First-principles data

Formula & Space group & System & Functional & Volume [Å³ per atom] \\
\hline
SnHfO₄ & P4/mmm & - & PET-OMat-S+D3(BJ) (machine-learned potential) & 11 \\
ordered Mg₀.₈₇₅Zn₀.₁₂₅O & P2/m & at 4.5 GPa & PBE+D3(BJ) & 9 \\
wurtzite-derived ZnSiN₂ & - & at 5 GPa & PET-OMat-S (machine-learned potential) & 10 \\
Ti2NbN3 & Immm & - & PBEsol & 10 \\
Be₄PbSSe₄ & Imm2 & - & PBEsol & 19 \\
ordered RuGe₀.₂₅Si₀.₇₅ & R3 & - & PBEsol & 13 \\
Mn2SiTeO7 & Cm & - & PET-OMat-S (machine-learned potential) & 13 \\
TiSi₅C₆ & P3m1 & - & PBEsol & 11 \\
Al₃ZnCo₁₂ & P4/mmm & - & PBE & 11 \\
Ga₂AlIn₃P₃As₃ & P31m & P31m order with 67% unlike pairs & GFN1-xTB (tight binding) & 24 \\
HfSiC₂ & R3m & +1.5% biaxial strain in the (0001) plane & SevenNet-l3i5+D3(BJ) (machine-learned potential) & 13 \\
L12 Au₃Ag & Pm3̄m & +0.5% biaxial strain in the (001) plane & PBE+SOC & 18 \\